Calculated properties

| crystal | system | method | remark | result |
|---|---|---|---|---|
| thermal ALD of rhodium films on Rh(111) from the β-diketonate precursor Rh(acac)(CO)2 with H2O as the second reactant | doses: 10 Pa for 2 s then 100 Pa for 10 s, with 5 s purges, acac: acetylacetonate | a mean-field microkinetic model on r2SCAN+rVV10//rev-vdW-DF2 (worse than guessing on published processes) | this model missed its lab check; the model has no sink for the precursor's carbon, so any that stays limits growth; saturation is unsure, as dense layers rebuild the surface; the slab's lower magnetic state isn't used; unlimited, CVD-like growth from an endless supply of gas, with solid C favoured | net Rh growth per cycle at 400 °C 18 atoms/nm² |
| thermal ALD of RhSi on Si-terminated MnP-type RhSi(011) (axes b < a < c) from Rh(acac)3, then SiHCl3, then H2 | doses: 10 Pa for 2 s then 100 Pa for 10 s then 100 Pa for 10 s, with 5 s purges, acac: acetylacetonate | a mean-field microkinetic model on optB88-vdW//rev-vdW-DF2 (worse than guessing on published processes) | this model missed its lab check; growth from the precursor alone may be false; the model has no sink for the precursor's carbon, so any that stays limits growth; some by-products' volatility is assumed; self-limited growth, off the film's composition, with solid SiO2 favoured | net Rh growth per cycle at 300 °C 1.1 atoms/nm²; net Si growth per cycle at 300 °C 0.63 atoms/nm² |